First-principles data

With r2SCAN, we obtain for Ni$_5$Rh$_2$Cu in I4/mmm, tetragonal an ε$_2$^inter(0.5 eV) of 118, an ε$_2$^inter(0.75 eV) of 81, an ε$_2$^inter(1 eV) of 59, an ε$_2$^inter(1.25 eV) of 46, an ε$_2$^inter(1.5 eV) of 35 and an ε$_2$^inter(2 eV) of 22.
Calculations on TiNbVMo in F-43m with r2SCAN yield a D(E$_F$) of 0.84 per eV per atom.
Calculations on TmPt$_2$Sn in P6$_3$/mmc, hexagonal with r2SCAN yield an average Bader volume of Tm of 14.4 Å^3, an average Bader volume of Pt of 22.8 Å^3 and an average Bader volume of Sn of 18.6 Å^3.
Calculations on YAg4Zn in C2/m with r2SCAN yield a R(450 nm) of 56 %, a R(550 nm) of 61 %, a R(633 nm) of 63 % and a R(650 nm) of 64 %.
With r²SCAN+rVV10 shifted to the HSE06 gap, we obtain for RbPbCuS$_2$ in P2/c, monoclinic a n(589 nm) for E ⊥ bc of 2.45, a refractive index at 589 nm for light polarized along b of 2.94 and a refractive index along the c axis at 589 nm of 3.01.
With r²SCAN+rVV10, we obtain for C$_8$H$_{20}$Br$_2$N$_2$ in P2$_1$/c, monoclinic a C–H nearest-neighbor distance of 1.09 angstrom, a C–N nearest-neighbor distance of 1.50 angstrom and a H–Br nearest-neighbor distance of 2.71 angstrom.
With r2SCAN, we obtain for RbK3Zn2Pb2 in Pm a number of electrons in occupied 6s states per Pb atom of 1.8, a mean energy of the filled lead 6s states measured from the valence band edge of -8.17 eV, a number of electrons in occupied 6p states per Pb atom of 4.0 and a mean energy of the filled lead 6p states measured from the valence band edge of -1.18 eV.
With r²SCAN shifted to the HSE06 gap, we obtain for MgSn$_2$O$_2$(PO$_4$)$_2$ in Fdd2, orthorhombic a RI at 589 nm (along a) of 1.73, a refractive index at 589 nm for light polarized along b of 1.72 and a refractive index along the c axis at 589 nm of 1.71.
With r2SCAN, we obtain for CoRh5Ir2 in I4/mmm a modulus of rigidity (G) of 167 GPa, a Young's modulus of 420 GPa, a Poisson's ratio σ of 0.26, a crystal density of 14.6 g/cm3, a bulk modulus of 286 GPa and a universal anisotropy index A^U of 0.29.
Calculations on Ti$_6$PdGaN$_2$ in Fm$\bar{3}$m, cubic with r2SCAN yield an ε$_2$^inter(3 eV) of 10 and an ε$_2$^inter(5 eV) of 11.
Calculations on PbZnF$_6$ in R$\bar{3}$, rhombohedral with r2SCAN yield a modulus of rigidity (G) of 23.3 GPa, a Young's modulus of 53.8 GPa, a Poisson's ratio σ of 0.15, a crystal density of 5.80 g/cm3, a bulk modulus of 21.9 GPa and a universal anisotropy index A^U of 3.4.
Calculations on the 237Np Mössbauer effect in Rb$_2$AcNpO$_6$ in Fm$\bar{3}$m, cubic with r2SCAN yield a Np isomer shift relative to NpAl$_2$ of -83 mm/s and an electric quadrupole interaction parameter eQV_zz for neptunium of 0.00 mm/s.